Calculated properties

## amorphous InGaZnO4 with 6.9 OH groups/nm², C atom (in C2H5Zn; bonded to 2 H, C and Zn) of the adsorbed product of the step O-H* + ZnEt2 → O-ZnEt* + C2H6, 0.86 nm⁻² coverage
HSE06 ΔSCF on r²SCAN+rVV10 geometries results
remark: its lab check passed, but had no case like this; one small patch, and a learned potential made the glass; the surface is metastable, as it has a lower form; the product may have lower forms
C 1s XPS binding energy referred to the vacuum level of the surface before adsorption and calibrated to a single measured peak: 288.68 eV

## Ru(0001)-(2×2) with 0.25 ML of O in hcp sites, S atom (bonded to H and C, and to Ru of the surface; donating an H bond to O) of intact adsorbed BuSH, 0.99 nm⁻² coverage
r²SCAN+rVV10 results
S-H bond distance: 1.35 angstrom
S-C bond distance: 1.84 angstrom
interatomic distance of the S-Ru bond (adsorbate to substrate): 2.40 angstrom
H···acceptor distance of the hydrogen bond donated to O: 2.26 angstrom
z − z(top heavy atom of the adsorbate-free surface): 1.2 angstrom